DFT results

Q: What does HSE06 on r²SCAN geometries give for a Ga atom (with a share of the trapped electrons; neighbours O at 1.87, 2.00, 2.04 and 2.08 Å; nearest metal In at 2.64 Å; 1.99 Å from the defect) at an O vacancy (charge 0; the missing O was bonded to 1 In and 2 Ga; nearest metals Ga at 2.0 Å, In at 2.0 Å, Ga at 2.7 Å, Ga at 3.2 Å and In at 3.5 Å) in indium gallium oxide (amorphous, 3 In per 1 Ga) (remark: such values missed their lab check; a learned potential made the glass)?
A: The ⁷¹Ga quadrupolar coupling constant C_Q is -11.1 MHz and the electric field gradient asymmetry parameter is 0.16.

Q: What does HSE06-D3(BJ)//r²SCAN+rVV10 give for the reaction O-H* + Hf(NMe2)4 → O-Hf(NMe2)3* + HNMe2 (Hf(NMe2)4 = tetrakis(dimethylamido)hafnium) at a full inhibitor layer of ethanol (bound by EtOH + OH* → C2H5O* + H2O; 5.9 per nm²), less one molecule per cell, on amorphous HfO2 with 6.7 OH/nm² (simulation cell cross-section 1.19 nm²) (remark: not checked against measurements; one patch of a glass that a learned potential made; the separated products may be too high)?
A: The overall reaction energy, separated reactants to separated products is -0.20 eV.

Task: estimate the PBE0-D3(BJ)/SMD//B3LYP-D4 result for the aqueous cleavage of the Si-O bond of Si(OSiH3)2Cl-OSiH3 (a cluster model of SiO2) by F⁻ (3 further explicit waters, etchant at 1 mol/L, associative path) (remark: this method missed its lab check; the change with temperature is unreliable; a lower path may exist).
Answer: log10(k_Eyring/s⁻¹) per bond at 80 °C with 1 mol/L etchant -2.8

Q: What does r²SCAN on HSE06 geometries give for C on Si's site next to C on Si's site in beta-Si3N4 (space group P63/m) (charge -1, spin 1/2, about C1 symmetry, nucleus: C with 3 N at 1.29 to 1.47 Å, part of the defect, 3.67 Å from the atom with the most spin) (remark: this charge is never the stable one)?
A: The Voronoi spin population of the atom is 0.034 electrons.

Task: estimate the r²SCAN+rVV10 result for AlMe2(OiPr) adsorbed on bare Si(100), with buckled dimers (p(2×2)) (non-dissociative adsorption, θ = 0.85 nm⁻²) (remark: at best metastable, as a reacted form is lower in r2SCAN+rVV10).
Answer: E_def(surface) 0.38 eV, distortion energy of the adsorbate, E_dist,ads 1.38 eV, interaction energy of the strained adsorbate and surface in the distortion/interaction analysis -4.58 eV and ΔEc,nl on adsorption (nonlocal dispersion term) -0.46 eV

Task: estimate the r²SCAN+rVV10//rev-vdW-DF2 result for the reaction CH3CH(CH3)CH3* → CH3C(CH3)CH3* + H* on N-terminated ε-TaN(10-11) (remark: the same calculation in rev-vdW-DF2 missed its lab check).
Answer: forward barrier Ea,fwd, referenced to the adsorbed reactant 0.53 eV and energy of the activated complex relative to the reactant in the gas phase -0.30 eV

Task: estimate the harmonic transition-state theory on r²SCAN+rVV10//rev-vdW-DF2 result for the elementary step CCCC* + * → CCC* + C* on Ir(211) (remark: the same calculation in rev-vdW-DF2 missed its lab check on barriers).
Answer: log10(kf/s⁻¹) at 200 °C 0.0, log10(kf/s⁻¹) at 300 °C 2.3, log10(kf/s⁻¹) at 400 °C 3.9 and common logarithm of the rate constant of the back reaction in s⁻¹ per site, at 300 °C and unit coverages -0.1

Q: What does r2SCAN give for an O atom (bonded to 1 In, 1 Ga and 1 Zn; 3.58 Å from the defect) at an O vacancy (charge 0; the missing O was bonded to 1 In, 1 Ga and 1 Zn; nearest metals In at 1.7 Å, Zn at 2.0 Å, Ga at 2.1 Å, Zn at 2.8 Å and Ga at 3.1 Å) in a-InGaZnO4 obtained at a quenching rate of 3 K ps⁻¹ (remark: such values missed their lab check; a learned potential made the glass; it may ionize in a larger cell)?
A: The C_Q (e²qQ/h) of ¹⁷O is 4.96 MHz and the electric field gradient asymmetry parameter is 0.13.

Q: What does r2SCAN give for interstitial H in theta-Al2O3 (space group C2/m) (in the lowest form on its migration path) (remark: not checked against measurements)?
A: The Ω_rel for q = +1 with EF at the valence-band maximum is 2.5 Å^3 and the relaxation volume in charge state +1 with the Fermi level at the conduction band minimum is 9.7 Å^3.

Q: What does rev-vdW-DF2 give for C2H6 adsorbate on Si-terminated RhSi(011) with the MnP structure (lattice axes b < a < c)?
A: The ΔZPE of adsorption is 0 eV, the q_Bader(ads) is -0.03 e, the Δφ on adsorption at 1.58 nm² per adsorbate is -0.10 eV and the highest harmonic vibrational frequency of the adsorbate is 3004 1/cm.

Q: What does CCSD(T)//ωB97X-D3(BJ) give for electron-impact dissociative attachment of SiCl3I gas forming SiCl3 and I⁻ (remark: not checked against measurements)?
A: The thermochemical threshold at 0 K is 0.12 eV.

Q: What does HSE06 ΔSCF on r²SCAN geometries give for an O atom (neighbours Ga at 1.84 Å (which has 4 O), In at 2.18 Å (6 O), In at 2.20 Å (6 O), Zn at 2.21 Å (4 O)) in amorphous mixed oxide of indium, gallium and zinc in the atomic proportions 5:1:3 (quenched, defect-free, sample ID 1) (remark: not checked against measurements; a learned potential made the glass)?
A: The O 1s core-level binding energy shift relative to the O average in the defect-free film is 0.63 eV.

Q: What does PBE0-D3(BJ)/SMD//B3LYP-D4 with 12 explicit outer waters give for the aqueous half-reaction [RuO2F(OH)2]⁻ + H2O + 2 H⁺ + 2 e⁻ ⇌ [RuF(OH)4(H2O)]⁻ (remark: the method's mean absolute error on like measurements is 0.19 V; a closed shell was kept, though an open one is lower; a structure keeps a stray imaginary mode)?
A: The E⁰ vs. standard hydrogen electrode is 1.19 V.

Task: estimate the r²SCAN+rVV10 result for the reaction O-SiH2I* + OH → O-SiH2(OH)* + I (ligand's substitution by a radical; following O-H* + SiH2I2 → O-SiH2I* + HI; the grafted Si is bonded to one O of the surface) on OH-terminated α-cristobalite SiO2(101), 4.9 single SiOH/nm² (periodic surface cell, 1.63 nm²) (remark: not checked against measurements; no saddle was found).
Answer: activation energy from the start of the reaction path 0.00 eV and overall barrier height, largest energy difference between any state and a later, higher one, counting desorption 0.24 eV

Q: What does r2SCAN give for an O atom (bonded to 2 In and 1 Zn; 3.98 Å from the defect) at interstitial H (charge -1; as a hydroxyl; nearest metals Zn at 2.5 Å, Ga at 2.6 Å, In at 2.8 Å, In at 2.9 Å and In at 3.0 Å) in amorphous mixed oxide of indium, gallium and zinc in the atomic proportions 2:3:1 (remark: not checked against measurements; a learned potential made the glass; metals trap two of the electrons, and in HSE06 such forms are almost never as stable as charge +1; includes a lasting rearrangement of the glass; without the cell's charged background, about 0.2 eV higher per unit of positive charge; with the core hole its sign may differ)?
A: The initial-state ΔBE(O 1s) vs. the O mean in the defect-free film is -0.35 eV and the O 1s binding energy shift without final-state effects, relative to the same atom in the absence of the defect is 0.07 eV.

Task: estimate the r²SCAN+rVV10 + harmonic transition-state theory on rescaled rev-vdW-DF2 geometries and vibrations result for inward hopping of O at the Si termination of NbSi2(10-12) (O coverage 4.9 nm⁻² (5 per cell), least strongly bound atom, lowest-energy adsorption site → lowest-energy subsurface site (depth ≤ 2.15 Å), others stay on the surface) (remark: not checked against measurements; a lower route may have been missed; the saddle leads to a state with another adatom moved).
Answer: log₁₀ rate constant (s⁻¹) at 200 °C -8.8, log₁₀ rate constant (s⁻¹) at 300 °C -5.0 and log₁₀ rate constant (s⁻¹) at 400 °C -2.3

Task: estimate the r²SCAN on HSE06 geometries result for the O_i–N_i pair in 4H-SiC (space group No. 186) (4H polytype, charge +2, spin 1/2, about Cs symmetry, nucleus: N with 2 C at 1.39 to 1.43 Å and 1 Si at 1.68 Å, part of the defect and with the most spin).
Answer: CQ(¹⁴N) 2.88 MHz and Voronoi spin population of the atom 0.316 electrons

Q: What does r2SCAN give for an extra Cu atom in amorphous WO3 (charge +2, mean over cells) (remark: a learned potential made the glass)?
A: The QTAIM charge of Cu at the start of migration is 1.36 e, the total magnetisation at the starting point of the migration path is 1 μB, the nearest-neighbor distance of Cu in the initial state of migration is 1.85 angstrom and the lattice strain energy of the amorphous network before the migration jump is 1.08 eV.

Q: What does binary-encounter-Bethe (BEB) theory on Hartree-Fock orbitals with an ωB97M-V threshold give for gaseous In(C5Me5)Me (name: methyl(pentamethylcyclopentadienyl)indium) (remark: not checked against measurements)?
A: The total electron impact ionisation cross-section at 50 eV is 30.1 Å², the total electron impact ionisation cross-section at 70 eV is 31.6 Å², the total electron impact ionisation cross-section at 100 eV is 30.7 Å², the total electron impact ionisation cross-section at 200 eV is 24.3 Å², the total electron impact ionisation cross-section at 500 eV is 14.3 Å² and the total electron impact ionisation cross-section at 1000 eV is 8.69 Å².

Task: estimate the ωB97M-V/SMD//B3LYP-D4 result for the first transition state in the aqueous cleavage of the Si-Si bond of SiH(OH)2-SiH3 (a cluster model of silicon) by F⁻ (3 further explicit waters, etchant at 1 mol/L, associative path; at this point: Si-F forms).
Answer: Si(central)–Si(leaving) Wiberg index 0.93, partial charge on the central Si from IAO population analysis 1.25 e, leaving-silicon IAO charge 0.32 e and Wiberg index of the developing Si···F bond 0.18

Task: estimate the PBEsol + Boltzmann transport with a constant mean free path result for Na2Li5Sn4 (space group No. 166) (after r2SCAN structural relaxation) (remark: the same calculation in r2SCAN missed its lab check; so anisotropic that a polycrystal's value can lie far from the mean).
Answer: low-field Hall coefficient R0 for H ∥ a at T = 295 K 3.54 ×10⁻¹⁰ m³/C, weak-field ordinary Hall constant at 295 K for a c-axis field (positive if hole-like) -4.65 ×10⁻¹⁰ m³/C and 295 K ordinary Hall coeff. (low field, avg. over directions, − for electrons, + for holes) 0.812 ×10⁻¹⁰ m³/C

Q: What does rev-vdW-DF2 give for the reaction CH3CH2CH* → CH3CH2C* + H* on Si-terminated C54-TiSi2(111)?
A: The C-H separation at the saddle point for the dissociating bond is 1.66 angstrom, the magnitude of the TS imaginary frequency with the slab atoms held fixed is 907 1/cm, the net Bader charge of the adsorbate at the transition state is -1.71 e and the ZPE correction to the forward barrier is -0.14 eV.

Task: estimate the r²SCAN+rVV10 result for P42/nmc HfO2 containing 3.12% uncompensated V_O per O site (Hf32O62 supercell, cell shape and volume relaxed to zero stress) (remark: not checked against measurements).
Answer: shortest axis of the pseudocubic unit cell 5.039 angstrom, intermediate pseudocubic lattice parameter 5.039 angstrom and max(apc, bpc, cpc) 5.169 angstrom

Task: estimate the HSE06 on r²SCAN geometries result for the (111) coherent twin boundary in CdS (space group No. 216) (twin related by rotation about the plane normal, not by reflection) (remark: not checked against measurements).
Answer: planar fault energy -5.7 mJ/m²